At the r2SCAN ΔSCF on r2SCAN+rVV10 geometries level, a surface Hf atom (bonded to 6 O, and to Cl of the adsorbate; 1.2 Å below the adsorbate-free surface's top heavy atom) beside intact adsorbed BCl3 on clean m-HfO₂(001) (coverage = 0.95/nm2) (remark: its lab check passed, but had no case like this; the surface is metastable, as it has a lower form; at best metastable, as a reacted form is lower; a bond of the surface opens; less sure for a transition metal in a compound) shows an E_B(Hf 4f7/2) − E_B(substrate Hf 4f7/2) of 0.29 eV, a Hf 4f7/2 core-level shift excluding final-state screening, relative to the same line of the substrate of 0.16 eV and a Hf 4f7/2 core-level shift from the substrate line (final-state part only) of 0.13 eV.